| Formula | Space group | Case | Method | Remark | Result |
|---|---|---|---|---|---|
| MgAl2O4 in non-crystalline form | - | one H2O molecule, at one cell's lowest site, centred 1.85 Å from the nearest atom of the undisturbed glass, closest contact H to O 1.48 Å | PBE0-D3(BJ) on r2SCAN+rVV10 geometries | not checked against measurements; a learned potential made the glass; bonds of the glass change; for the intact gas, which may also react with the glass | E_sol (vs. free gas, < 0 if bound) -0.28 eV |
| Pd2Si | P-62m, No. 189 | substitutional tin on the palladium site, the lowest of the inequivalent sites | r²SCAN | not checked against measurements | defect formation energy of dissolved Sn, chemical potentials fixed by bulk Sn and bulk Pd 1.40 eV |
| TiSi | Pnma, No. 62 | substitutional manganese on the titanium site, rich limits set by the pure elements or spontaneous vacancies, ignoring other compounds | RPBE on r2SCAN geometries | not checked against measurements | Mn impurity formation energy in the Ti-rich limit, referenced to bulk Mn 1.61 eV; Mn impurity formation energy in the Si-rich limit, referenced to bulk Mn 0.13 eV |
| interstitially incorporated Be in amorphous Ta39Al14N47 | - | relaxed from the largest voids, mean over sites | r²SCAN | not checked against measurements; a learned potential made the glass | dissolution energy relative to bulk Be 0.38 eV |
| ZrC | Fm-3m, No. 225 | substitutional antimony on the carbon site | RPBE on r2SCAN geometries | not checked against measurements | solution energy of Sb relative to bulk Sb and diamond 5.08 eV |
| WN | Pm-3m, No. 221 | substitutional bismuth on the tungsten site, rich limits set by the pure elements or spontaneous vacancies, ignoring other compounds | r²SCAN | not checked against measurements | Bi impurity formation energy in the W-rich limit, referenced to bulk Bi 6.62 eV; Bi impurity formation energy in the N-rich limit, referenced to bulk Bi 5.66 eV |
| interstitial Mo atom in normal-density a-SiO2 generated by bond switching | - | charge +1, Fermi level at mid-gap, mean over cells' lowest sites | r²SCAN | not checked against measurements; the glass is a bond-switching model | dissolution energy relative to bulk Mo 4.17 eV; solution energy with a gas-phase Mo atom as reference -1.44 eV |
| interstitially incorporated Sn in amorphous Ta4N | - | relaxed from the largest voids, mean over sites | r²SCAN | not checked against measurements; a learned potential made the glass | dissolution energy relative to bulk Sn 0.05 eV |
| Nb4N3 | I4/mmm | O trapped at a vacancy of Nb, the lowest of the inequivalent Nb sites, O next to 5 Nb, host N displaced off the lattice sites, including the vacancy's formation, O taken from O2 gas, removed Nb referred to the pure element | r2SCAN+rVV10 on rescaled r2SCAN geometries | not checked against measurements | heat of solution without zero-point correction -2.37 eV; solution energy including r2SCAN zero-point energy -2.35 eV |
| Ta2N | P-31m, No. 162 | substitutional lanthanum on the tantalum site | PBEsol on r2SCAN geometries | not checked against measurements | defect formation energy of dissolved La, chemical potentials fixed by bulk La and bulk Ta 2.99 eV |
| an extra Sn atom in amorphous Si2N2O | - | charge +2, Fermi level at mid-gap, mean over cells' lowest sites | r²SCAN | not checked against measurements; a learned potential made the glass; the guest binds to a flaw of the glass in some cells | dissolution energy relative to bulk Sn 2.91 eV; solution energy with a gas-phase Sn atom as reference -0.22 eV |
| V2N | P-31m, No. 162 | substitutional zinc on the vanadium site | RPBE on r2SCAN geometries | not checked against measurements | defect formation energy of dissolved Zn, chemical potentials fixed by bulk Zn and bulk V 2.58 eV |